DFT results

| crystal | symmetry | theory | result |
|---|---|---|---|
| rhombohedral N5Ti8 | R-3m, #166 | r2SCAN, harmonic | lowest Γ-point optical phonon frequency (r2SCAN, negative if imaginary) 225 cm^-1; ω_max(Γ) (r2SCAN, no LO-TO splitting) 644 cm^-1; min. cell-doubling phonon freq. (r2SCAN, imaginary as negative) 85 cm^-1; largest imaginary phonon frequency (r2SCAN, given as negative, 0 if none) 0 cm^-1; maximum phonon frequency (r2SCAN) 644 cm^-1; mean vibrational frequency from the r²SCAN functional 376 cm^-1 |
| rhombohedral InSbSeZn | R3m, #160 | r2SCAN+rVV10, harmonic | lowest Γ-point optical phonon frequency (r2SCAN, negative if imaginary) 37 cm^-1; ω_max(Γ) (r2SCAN, no LO-TO splitting) 199 cm^-1; min. cell-doubling phonon freq. (r2SCAN, imaginary as negative) 23 cm^-1; maximum phonon frequency (r2SCAN) 211 cm^-1; mean vibrational frequency from the r²SCAN functional 125 cm^-1; ratio of upper to lower edge energy of the lowest-energy phonon gap with the r2SCAN meta-GGA (taken as 1 if gapless) 1 |